DFT results

MACE-MPA-0 (machine-learned potential) gives Sc2TiSiC (P4/mmm) (on the lattice of Sc2TiGaC) a lowest optical-branch frequency at the BZ center (negative for an imaginary mode) of 102.7 cm-1.

DFT (r2SCAN) gives ZrSi$_{2}$C$_{3}$ (Imm2, no. 44) (-3.6% biaxial strain in the (100) plane) a lowest optical-branch frequency at the BZ center (negative for an imaginary mode) of 187.2 cm-1.

DFT (r2SCAN) gives HgZn$_{3}$S$_{3}$Te (R3m, no. 160) (+1.6% uniaxial strain along [1-100]) a lowest optical-branch frequency at the BZ center (negative for an imaginary mode) of 10.75 cm-1.

DFT (r2SCAN) gives Al4CO4 (Cmc21) (-0.5% biaxial strain in the (001) plane) a lowest optical-branch frequency at the BZ center (negative for an imaginary mode) of 157.6 cm-1, an average electronic part of the relative permittivity of 3.140 and a zero-frequency electronic refractive index (directional average) of 1.772. Experimentally, unstrained Al4CO4 (orthorhombic) has a refractive index of 2.01 (at 589 nm, greatest principal value).

rigid-ion Morse (force field) gives CuAlSn$_{2}$O$_{6}$ (R3, no. 146) a lowest optical-branch frequency at the BZ center (negative for an imaginary mode) of 81.87 cm-1.

PET-OMat-S (machine-learned potential) predicts that CsPbI3 (Cmcm) has a lowest optical-branch frequency at the BZ center (negative for an imaginary mode) of 19.77 cm-1.

DFT-PBEsol predicts that Cd$_{5}$S$_{3}$Se$_{2}$ (I$\bar{4}$m2, no. 119) (+2% uniaxial strain along [001]) has a lowest optical-branch frequency at the BZ center (negative for an imaginary mode) of 35.25 cm-1.

SevenNet-l3i5 (machine-learned potential) gives Al$_{2}$CN$_{2}$O$_{2}$ (P6$_{3}$/mmc, no. 194) a lowest optical-branch frequency at the BZ center (negative for an imaginary mode) of 32.18 cm-1.